Ba atom inserted into amorphous Si<sub>2</sub>N<sub>2</sub>O, defect charge +2, E<sub>F</sub> at mid-gap, mean over cells (lowest-energy site in each) by PBEsol on r2SCAN geometries (remark: not checked against measurements; a learned potential made the glass) → solution energy (against bulk Ba) -1.65 eV, solution energy (against a free Ba atom) -3.77 eV
Ru atom inserted into amorphous TeO<sub>2</sub>, defect charge +1, E<sub>F</sub> at mid-gap, mean over cells (lowest-energy site in each) by HSE06 on r2SCAN geometries (remark: not checked against measurements; a learned potential made the glass) → solution energy (against a free Ru atom) -4.73 eV
W2N (I41/amd), Fe on N's site by optB86b-vdW on r2SCAN geometries (remark: not checked against measurements; the host's order may not be its lowest) → solution energy (against bulk Fe and N2) 4.43 eV
Ta4N3 (I4/mmm), Ir on Ta's site, vacancy-ordered rock-salt structure, the lowest of the inequivalent sites by r2SCAN (remark: not checked against measurements; the ideal crystal is unstable in this method) → solution energy (against bulk Ir and bulk Ta) 2.58 eV